First-principles data

GGA-PBEsol run on Ga4As3Sb in Pmm2, #25 finished: Debye temperature from elastic constants = 304.7 K
r²SCAN run on HfTaPd2Si4 in Pm finished: mean atomic volume = 15.9 Å3/atom
HSE06@PBE run on Na4Br3Cl in Pm-3m, #221, biaxially strained by +1% in the (001) plane finished: calculated Eg = 5.50 eV
LDA run on PtNi3Si4 in P4mm finished: density of states within about 0.2 eV of the Fermi energy = 0.298 states/eV per atom
PBE+D3(BJ) run on Ga2SeS in P-6m2, +1% uniaxial strain along [1-100] finished: mean atomic volume = 23.3 Å3/atom
HSE06@PBE run on Ba3MgSn4O12 in Pmm2, #25 finished: calculated Eg = 2.70 eV
SevenNet-0+D3(BJ) (machine-learned potential) run on PbAl2HfO6 in P4/mmm finished: mean atomic volume = 10.2 Å3/atom
PET-OMat-S (machine-learned potential) run on GaBP2 in P3m1, #156, biaxially strained by +1.6% in the (0001) plane (remark: without LO-TO splitting) finished: ω_max(Γ) = 679 cm-1
PET-OMAD-S (machine-learned potential) run on AsGa2AlN4 in P-4m2, #115 (remark: without LO-TO splitting) finished: ω_max(Γ) = 664 cm-1
MEAM (force field) run on FeCoNi in P3m1, #156, -1.5% uniaxial deformation along [0001] finished: strain energy Es = 2.145 meV per atom, uniaxial stress (tension positive) = -4.016 GPa
GGA-PBE run on Zr3Ni20B6 in Fm-3m, #225 finished: net spin moment = 0.00 μ_B/atom
LDA run on Ge2Bi2Se5 in P-3m1 finished: mean atomic volume = 24.3 Å3/atom
WC run on CdHgSe2 in P-4m2, #115, biaxially strained by +0.5% in the (001) plane finished: calculated Eg = 0.00 eV
PET-OMat-S (machine-learned potential) run on Sr4GeBr4 in P-43m, #215 finished: formation energy per atom = -1.52 eV atom⁻¹
GGA-PBE run on ZrTiSe4 in I-4m2, #119 finished: density of states within about 0.2 eV of the Fermi energy = 0.245 states/eV per atom
GFN1-xTB (tight binding) run on SnSi9 in R3m, #160 (remark: without LO-TO splitting) finished: ω_max(Γ) = 468 cm-1